DFT results

Q: What does PBEsol give for AuCuF6 in R-3?
A: The lowest optical-branch frequency at the BZ center (negative for an imaginary mode) is 71.71 cm^-1.

Task: estimate the MACE-MPA-0+D3(BJ) (machine-learned potential) result for GeSiO4 in Cmmm (-1% biaxial strain in the (001) plane).
Answer: volume per atom 8.6 Å³/atom

Task: estimate the rVV10 result for the lead bismuth sulfide Pb₃Bi₂S₆ in R-3m, No. 166.
Answer: formation enthalpy -0.60 eV atom⁻¹

Q: What does r²SCAN give for HfZr₃Pd₂ intermetallic in P4mm, No. 99 (at 4 GPa)?
A: The lattice parameter a is 3.294 Å, the length of lattice vector c is 10.65 Å, the mass density is 9.551 g cm⁻³, the average nearest-neighbor distance is 2.862 Å, the shortest Zr–X distance (X in the first shell) is 2.863 Å and the longest Zr–neighbour distance in the first coordination sphere is 3.705 Å.

Task: estimate the HSE06 result for Cl₄CsF₂KMn in I-4m2, No. 119.
Answer: highest Gamma-point phonon wavenumber of the calculated cell 642.1 cm^-1 and highest spin moment of any atom 2.828 μ_B

Task: estimate the PBEsol result for the molybdenum niobium nitride MoNb₅N₆ in P-6m2, No. 187.
Answer: formation enthalpy -1.14 eV atom⁻¹

Q: What does r²SCAN give for zirconium germanate (ZrGeO₄) in Cmmm, No. 65 (-2.25% biaxial strain in the (010) plane)?
A: The lattice parameter a is 6.382 Å, the lattice constant b is 6.714 Å, the length of lattice vector c is 2.997 Å, the mass density is 5.892 g cm⁻³, the average nearest-neighbor distance is 1.899 Å and the shortest O–X distance (X in the first shell) is 1.830 Å.

Q: What does MACE-MPA-0 (machine-learned potential) give for Cd₃MgS₃Te in Pmn2₁, No. 31 (on the lattice of MgHg3S3Te) (remark: without LO-TO splitting)?
A: The highest Γ-point phonon frequency is 281 cm^-1.